Computed values

copper(II) stannate (C2/m) by SevenNet-l3i5 (machine-learned potential) → lowest zone-centre optic mode frequency (negative when imaginary) 78.78 cm-1
W2MoS6 (P3m1), (0001) plane strained biaxially by +1.5% by rVV10 → lowest zone-centre optic mode frequency (negative when imaginary) 21.23 cm-1
AlGa2P3 (I-4m2), (001) plane strained biaxially by +2% by PBEsol → lowest zone-centre optic mode frequency (negative when imaginary) 99.07 cm-1, ⟨ε∞⟩ 9.988, static refractive index n(0) averaged over directions 3.160
Ba2HgZnO4 (P4/mmm), (001) plane strained biaxially by -1% by MACE-MPA-0 (machine-learned potential) → lowest zone-centre optic mode frequency (negative when imaginary) 48.82 cm-1